Simulation summary

YZr2Ru3 in P4/mmm; r²SCAN; nearest neighbours (Zr–Ru): 2.78 Å; nearest neighbours (Y–Ru): 2.97 Å
monoclinic PmTlSiS₄ in P2₁/m, No. 11; r2SCAN+rVV10; nearest neighbours (Si–S): 2.10 Å; nearest neighbours (Pm–S): 2.83 Å; nearest neighbours (Tl–S): 3.21 Å
orthorhombic Ru₆MnNb₅ in Immm, No. 71; r²SCAN; nearest neighbours (Nb–Ru): 2.66 Å; nearest neighbours (Mn–Ru): 2.69 Å
cubic Laves phase Al₂Y; r²SCAN; nearest neighbours (Al–Al): 2.78 Å; nearest neighbours (Y–Al): 3.26 Å
cubic InPdIrHf in F4̄3m, No. 216; r²SCAN; nearest neighbours (Hf–Ir): 2.82 Å; nearest neighbours (Hf–Pd): 2.82 Å; nearest neighbours (Ir–In): 2.82 Å
cubic PbCa₃ in Pm3̄m, No. 221; r²SCAN; nearest neighbours (Ca–Ca): 3.56 Å; nearest neighbours (Ca–Pb): 3.56 Å
monoclinic CeTl₂As₂O₆ in C2/m, No. 12; r2SCAN+rVV10; nearest neighbours (As–O): 1.76 Å; nearest neighbours (Ce–O): 2.26 Å; nearest neighbours (Tl–O): 2.67 Å
monoclinic Ti₂Cr₂O₇ in C2/m, No. 12; r2SCAN+U; nearest neighbours (Ti–O): 1.76 Å; nearest neighbours (Cr–O): 1.99 Å